First-principles data

Compound  Symmetry  Method  Result
orthorhombic AlC2Ti4  Cmcm, #63  r2SCAN  average volume per atom 13.2 Å³/atom
Zn2NiPaO6  C2/c  r2SCAN+U  local magnetic moment on Ni 1.14 Bohr magnetons
monoclinic PdS2Se4Ta2  C2/m, #12  r2SCAN+rVV10  Pd 4d electron count per atom (filled states) 9.0; Pd 4d-band center vs. E_F (occupied states) -3.34 eV; Ta 5d electron count per atom (filled states) 3.7; Se 4p electron count per atom (filled states) 4.3; Se 4p-band center vs. E_F (occupied states) -3.41 eV; S 3p electron count per atom (filled states) 4.5
monoclinic AcKO3Pt  C2/m, #12  r2SCAN + SOC  r²SCAN bandgap including SOC 0.82 eV